First-principles data

Co at the coincidence interface of Cu(111) with Ti-terminated TiN(111) (one solute atom per 0.66 nm², matched at 4:3 surface cells, rotated by 30°, TiN strained by -2.4% and -2.4%) was studied in r²SCAN (remark: this method missed its lab check; an idealized interface, with no sites tried inside the TiN; the conductor would break within itself first), where its Rice-Wang change in the work of separation per solute atom (negative if embrittling) (solute on the Cu fracture surface) equals 0.22 eV and its change in the work of separation per area (solute on the Cu fracture surface) equals 0.05 J/m².
An iron–vacancy defect pair (Fe_Ga–V_Ga) in wurtzite GaN (charge -3, spin 5/2, about C1 symmetry, nucleus: Fe with 4 N at 1.83 to 2.03 Å, part of the defect and with the most spin) was studied in HSE, where its net spin on the atom (in its Voronoi cell) equals 4.066 electrons, its net s spin on the atom (in its PAW sphere) equals 0.022 electrons, its net p spin on the atom (in its PAW sphere) equals 0.085 electrons and its net d spin on the atom (in its PAW sphere) equals 3.867 electrons.
Within rev-vdW-DF2, the sublimation 1/2 Al2(C7H17N2O)2(Me)4(s) → AlC9H23N2O(g) (C7H17N2O has SMILES CN(C)CC([O-])CN(C)C) (molecular crystal, space group P-1, 1 formula unit per primitive cell, hypothetical packing copied from the In analogue, an ordered model of a disordered crystal) (remark: this method missed its lab check on differences between like compounds; this functional's sublimation energies depend on the pseudopotentials) is found to have a static sublimation energy (no vibrations) of 135.7 kJ/mol and a sublimation enthalpy at 298 K (estimated as the static energy minus 2RT) of 130.7 kJ/mol.
Within r2SCAN+rVV10 on rev-vdW-DF2 geometries, an ordered monolayer of the sulfonic acid C10H5F17O3S (R-SO3H → RSO3* + H*, R = 1H,1H,2H,2H-perfluorodecyl, H* on a surface anion) on clean monoclinic HfO2(-111) (remark: not checked against measurements; a small difference, which magnifies errors) is found to have a reaction energy per added molecule (on going from 2.29 to 3.44 per nm², negative if favourable) of -3.3 eV.
one adsorbed Ni atom on an Cu(100) substrate was studied in transition-state theory on RPBE with r2SCAN+rVV10's prefactor (remark: the same calculation in r2SCAN+rVV10 missed its lab check on barriers; the prefactor is assumed, and may be tenfold off), where its rate per path of exchange with a surface atom (25 °C) equals 17 s⁻¹, its rate per path of exchange with a surface atom (100 °C) equals 3300 s⁻¹, its rate per path of exchange with a surface atom (250 °C) equals 1.3e+06 s⁻¹ and its rate per path of exchange with a surface atom (400 °C) equals 3.5e+07 s⁻¹.
Within rev-vdW-DF2//r2SCAN+rVV10, the reaction F(g) → F(surface) on Si(100)-p(2×2) + 16.9 F/nm², adsorbed on the bare buckled-dimer surface (simulation cell with a 1.18 nm² cross-section parallel to the surface) (remark: r2SCAN+rVV10 missed its lab check on metals; a rebuilt layer, which a real surface needn't reach) is found to have a mean reaction energy (from zero up to this coverage) of -5.42 eV.
Within RPBE//rev-vdW-DF2, the elementary step MoO(NH3)* → MoO(NH2)* + H* on β-Mo2N(001) (Mo/N termination) (remark: this method puts whole depositions too far uphill) is found to have a reaction energy (each species adsorbed separately) of -0.99 eV.
Within harmonic transition-state theory on RPBE//rev-vdW-DF2, the reaction Ir(acac)(CO)* → Ir(acac)* + CO* on Ir(211) (acac: acetylacetonate) is found to have a log10 of the forward rate constant in s⁻¹ (200 °C) of 10.5, a log10 of the forward rate constant in s⁻¹ (300 °C) of 10.9, a log10 of the forward rate constant in s⁻¹ (400 °C) of 11.2 and a log10 of the backward rate constant in s⁻¹ (300 °C, per site at unit coverages) of 6.1.
antipolar orthorhombic (Pbca) Hf0.5Zr0.5O2 with Gd on 12.5% of the cation sites and Ta on 12.5% of the cation sites (stress-free, one quasi-random Hf12Zr12Gd4Ta4O64 cell) was studied in r2SCAN+rVV10 (remark: not checked against measurements), where its energy relative to the polar Pca21 phase equals -13.4 meV per formula unit.
Within rev-vdW-DF2, a 5-atom Au cluster on single-layer hexagonal BN (best structure from the search, no reaction with the substrate) (remark: the same calculation in r2SCAN+rVV10 missed its lab check) is found to have a binding energy per atom against isolated adatoms (positive if bound) of 1.51 eV, an energy to detach one atom as an isolated adatom of 1.52 eV, an energy per atom relative to the bulk metal of 1.48 eV, a binding energy per atom against free atoms (positive if bound) of 1.89 eV and an energy to split into adsorbed clusters of 3 and 2 atoms of 1.42 eV.
Within ωB97M-V/SMD//B3LYP-D4, the rupture of the Si–N linkage upon HF2⁻ attack on Si(NH2)3–NHSi(OH)3 (a molecular model of silicon nitride) in aqueous media (3 extra explicit H2O, [etchant] = 1 M, associative pathway) (remark: this method missed its lab check; probably overstates the barrier, as another protonated group would leave first; ωB97M-V's Si-N barriers are far below those from measured etch rates) is found to have a gas-phase electronic part of the Gibbs energy barrier at 25 °C of 59.0 kJ/mol, a continuum solvation part of the Gibbs energy barrier at 25 °C of -8.3 kJ/mol, a zero-point part of the Gibbs energy barrier at 25 °C of -10.5 kJ/mol, a thermal enthalpy part of the Gibbs energy barrier at 25 °C of -5.1 kJ/mol and an entropic (-TΔS) part of the Gibbs energy barrier at 25 °C of 13.0 kJ/mol.
Ga substituting for Al at the (112) antiphase boundary in cubic Al1 Ru1 (Pm-3m) (R = 1/2[11-1], after in-plane sliding away from the ideal structure) was studied in r²SCAN (remark: not checked against measurements), where its segregation energy (on the site nearest the fault plane, negative if bound) equals -0.107 eV.